Calculated properties

NiMn3N antiperovskite was studied in r2SCAN meta-GGA, where its ΔH_f equals -0.36 eV per atom.
Within r2SCAN meta-GGA, Ta5VPt2 (P-4m2) is found to have a ΔH_f of -0.46 eV per atom.
MoMnBaO6 (P312, trigonal) was studied in r²SCAN+U, where its ΔH_f equals -2.31 eV per atom.
AgIrO3 (P-1) was studied in r2SCAN meta-GGA, where its ΔH_f equals -0.58 eV per atom.